compound  system  method  remark  result
hydroxylated α-cristobalite SiO$_2$(101) with 4.9 single silanols per nm²  reaction O-Co(C5H5)* + iPrOH → O-Co(OiPr)* + CpH (co-reactant's ligand exchange; following O-H* + CoCp2 → O-Co(C5H5)* + CpH; the grafted Co is bonded to one O and one OH of the surface), 1.63 nm² simulation cell  r²SCAN+rVV10  a second program differs on some of this step's energies; the reference surface isn't in its lowest form; the reference surface relaxed to a lower form  length of the newly formed Co-O bond in the product 1.83 angstrom; length of the newly formed H-O bond in the product 0.97 angstrom
bare monoclinic HfO2(001)  C atom (bonded to H and 2 C) of intact adsorbed hexafluoroacetylacetone (enol), coverage 0.95 per nm²  PBEsol ΔSCF on r²SCAN+rVV10 geometries  not checked against measurements; the surface is metastable, as it has a lower form; at best metastable, as a reacted form is lower; a bond of the surface opens  C 1s binding energy minus that of C attached to H and 2 C in gas-phase hexafluoroacetylacetone -1.38 eV